Within r²SCAN, TlYbZnCl7 (P-1) (remark: the magnetic order is undecided) is found to have a net magnetic moment of 0.1 μB per atom.

Within PBEsol+DMFT at 600 K, paramagnetic, copper peroxide (Pnnm) (double counting: following, bands: pbesol, kelvin: 600) is found to have a paramagnet's largest lasting local moment along one axis by DMFT of 0.88 μB and a largest instantaneous local moment along one axis by DMFT of 0.95 μB.

Within r²SCAN, Mn6SiB (Pmc21) is found to have a largest atomic moment of 3.25 μB, a magnetisation of 0.00 T and a size of the spin polarisation at Fermi level of 0.00 %.

Within r²SCAN+rVV10, AuSbS3 (P-1) is found to have a formation energy of -0.1 eV per atom.

Within r²SCAN+DMFT at 600 K, paramagnetic, Ti4VO5 (C2/m) (double counting: following, bands: r2scan, kelvin: 600) is found to have a paramagnet's gap by DMFT of 0.0 eV, a lasting local moment by DMFT of 1.04 μB and an instantaneous local moment by DMFT of 1.93 μB.

Sc3InSe6 (P-6m2) was studied in r²SCAN+rVV10, where its volume equals 26 Å³ per atom.

Y3TcO7 (C2221) was studied in r²SCAN, where its formation energy equals -3.2 eV per atom.

Within r²SCAN+U, CuMnGeO4 (Pnma) is found to have a volume of 12 Å³ per atom.